Calculated properties

HfGeSi2O8 [I-4m2]
functional: SevenNet-l3i5 (machine-learned potential)
volume: 10.4 Å³/atom